First-principles data

HSE06 predicts that V2SiO5 (I4_1/amd) (under uniaxial strain of -4.5% in the [001] direction, other dimensions fixed) (remark: doubtful) has a calculated Eg of 2.02 eV.

PBEsol predicts that RhIrCu4 (P4/mmm) has a calculated Eg of 0.00 eV.

HSE06 predicts that Si3CO8 (C2) has a calculated Eg of 7.78 eV.

sX-LDA predicts that L12 Pt3Pb (Pm-3m) has a calculated Eg of 0.00 eV.

HSE06 gives Pt2Se2ClF3 (P1) (using the Pt2Te2ClF3 cell parameters) a calculated Eg of 2.60 eV.

HSE06 gives BaGa2O4 (barium gallate) (I4_1/a) a calculated Eg of 3.27 eV.

HSE06 predicts that macedonite (lead titanium oxide) (under uniaxial strain of +1.5% in the [110] direction, other dimensions fixed) has a calculated Eg of 3.00 eV.

r2SCAN+D3(BJ)-ATM gives CsRbAu2O4 (Amm2) a calculated Eg of 1.89 eV.

DD-PBE0 gives Rb2Sb2STeSe2 (P1) a calculated Eg of 2.26 eV.

HSE06 gives Cd3Ga3Bi3SeS2 (Cm) a calculated Eg of 0.00 eV.

HSE06 predicts that V4InSiC2 (P-6m2) has a calculated Eg of 0.00 eV.

optB86b-vdW gives Mg4CdZnO6 (C2/m) a calculated Eg of 2.61 eV.